* Ba$_3$RuN$_3$ (P6$_3$/m): PBEsol near-Fermi-level density of states (DOS, window half-width ≈ 0.4 eV) 0.750 states/eV per atom
* W$_4$Ag (I4/m), palladium atom occupying a silver lattice site (Pd$_{Ag}$), 1 in 5: HISS near-Fermi-level density of states (DOS, window half-width ≈ 0.4 eV) 0.533 states/eV per atom
* chromium gallium carbide MAX phase, lead atom occupying a gallium lattice site (Pb$_{Ga}$), 12.5% Pb: r2SCAN near-Fermi-level density of states (DOS, window half-width ≈ 0.4 eV) 0.540 states/eV per atom, spin polarization around the Fermi energy 18.61 %, maximum local spin moment 2.061 μB
* HfZrO$_2$ (P321): PBEsol near-Fermi-level density of states (DOS, window half-width ≈ 0.4 eV) 0.076 states/eV per atom, G$_{VRH}$ 130.0 GPa, modulus of elasticity (Hill average) 326.1 GPa, frequency of the highest optical mode at Γ in the computed cell 550.1 cm-1, mixing energy relative to ZrO and HfO in the P$\bar{6}$2m structure 0.880 meV per atom, Hill-averaged Poisson ratio 0.254
* HfNbPtS6 (P3m1), neutral Pt-on-Nb antisite, 36-atom cell: rVV10 near-Fermi-level density of states (DOS, window half-width ≈ 0.4 eV) 0.243 states/eV per atom
* AgPb4 (Ccce): LDA near-Fermi-level density of states (DOS, window half-width ≈ 0.4 eV) 0.479 states/eV per atom
* Zr$_3$V$_2$C$_5$ (R$\bar{3}$m), titanium atom occupying a zirconium lattice site (Ti$_{Zr}$) (site 2 of 2), 1 in 12: r2SCAN (remark: doubtful: the cells may differ in a second way, such as a distortion that only some of them made, so their differences needn't come from the stated change) near-Fermi-level density of states (DOS, window half-width ≈ 0.4 eV) 0.281 states/eV per atom
* CaAlSi (I41md), Sb substituting for Si, 1 in 10: MS0 near-Fermi-level density of states (DOS, window half-width ≈ 0.4 eV) 0.296 states/eV per atom
* Cu$_3$AsS$_4$ (P$\bar{4}$3m), tungsten atom occupying an arsenic lattice site (W$_{As}$), 1 in 4: PBEsol near-Fermi-level density of states (DOS, window half-width ≈ 0.4 eV) 0.290 states/eV per atom
* Hf2Fe3Sn (P63/mmc): HSE06 near-Fermi-level density of states (DOS, window half-width ≈ 0.4 eV) 0.455 states/eV per atom, spin polarization around the Fermi energy -12.80 %, maximum local spin moment 2.787 μB
* SrPd$_2$SnAs (Cmme), lead atom occupying an arsenic lattice site (Pb$_{As}$), 1 in 6: r2SCAN near-Fermi-level density of states (DOS, window half-width ≈ 0.4 eV) 0.464 states/eV per atom
* Mg$_3$Ag$_4$Al (I4/mmm), calcium atom occupying a magnesium lattice site (Ca$_{Mg}$) (14-fold site), 1 in 15: mBEEF near-Fermi-level density of states (DOS, window half-width ≈ 0.4 eV) 0.246 states/eV per atom
* anti-Th3P4-type Gd$_4$Sb$_3$, zirconium atom occupying a gadolinium lattice site (Zr$_{Gd}$), 1 in 16: HSE06 near-Fermi-level density of states (DOS, window half-width ≈ 0.4 eV) 0.343 states/eV per atom, spin polarization around the Fermi energy 47.64 %, cell spin magnetic moment 118 μB, maximum local spin moment 7.489 μB
* Au$_2$Ag$_4$InSn$_3$ (Amm2): HSE06 near-Fermi-level density of states (DOS, window half-width ≈ 0.4 eV) 0.323 states/eV per atom
* Ti2NbP (Cmcm): PBEsol near-Fermi-level density of states (DOS, window half-width ≈ 0.4 eV) 0.708 states/eV per atom, G$_{VRH}$ 91.56 GPa, modulus of elasticity (Hill average) 234.4 GPa, frequency of the highest optical mode at Γ in the computed cell 421.4 cm-1, Hill-averaged Poisson ratio 0.280, polycrystalline longitudinal sound velocity 7.063 km/s
* Ti$_5$VC$_2$N$_4$ (Cm), tungsten atom occupying a titanium lattice site (W$_{Ti}$) (site 4 of 5), 1 in 15: AM05 near-Fermi-level density of states (DOS, window half-width ≈ 0.4 eV) 0.410 states/eV per atom
* Rh$_3$Ni (Fmmm): r2SCAN near-Fermi-level density of states (DOS, window half-width ≈ 0.4 eV) 1.217 states/eV per atom, spin polarization around the Fermi energy -15.83 %, G$_{VRH}$ 134.2 GPa, modulus of elasticity (Hill average) 343.0 GPa, maximum local spin moment 0.929 μB, Hill-averaged Poisson ratio 0.278
* Ag$_3$CuIn$_8$ (P422), neutral copper-on-silver antisite defect (Cu$_{Ag}$) (site 1 of 3), 24-atom cell: r²SCAN+SOC near-Fermi-level density of states (DOS, window half-width ≈ 0.4 eV) 0.363 states/eV per atom
* UCo3 (R-3m): SG4 near-Fermi-level density of states (DOS, window half-width ≈ 0.4 eV) 1.588 states/eV per atom
* L12 AuCu3 (Pm-3m), Mn substituting for Au, 1 in 8: HSE03 near-Fermi-level density of states (DOS, window half-width ≈ 0.4 eV) 0.244 states/eV per atom, spin polarization around the Fermi energy -0.82 %, cell spin magnetic moment 4.398 μB, maximum local spin moment 4.398 μB
* Hf3Zr4N7 (C2/m), neutral Hf vacancy (site 2 of 2), 42-atom cell: HSE12 near-Fermi-level density of states (DOS, window half-width ≈ 0.4 eV) 0.230 states/eV per atom
* Fe$_3$IrSi$_4$ (R3), aluminum atom occupying a silicon lattice site (Al$_{Si}$) (next to 6 Fe, 1 Ir and 6 Si), 1 in 16: BEEF-vdW near-Fermi-level density of states (DOS, window half-width ≈ 0.4 eV) 0.697 states/eV per atom, spin polarization around the Fermi energy -32.08 %, cell spin magnetic moment 12.29 μB, maximum local spin moment 1.274 μB
* ScRh$_2$NiB (P4/mmm), neutral rhodium-on-scandium antisite defect (Rh$_{Sc}$), 30-atom cell: PBEsol near-Fermi-level density of states (DOS, window half-width ≈ 0.4 eV) 0.545 states/eV per atom, spin polarization around the Fermi energy -23.16 %, cell spin magnetic moment 3.462 μB, maximum local spin moment 1.530 μB
* Ti$_4$WAl$_2$C$_3$ (R3m), neutral aluminum-on-tungsten antisite defect (Al$_{W}$), 40-atom cell: v2-sregTM near-Fermi-level density of states (DOS, window half-width ≈ 0.4 eV) 0.355 states/eV per atom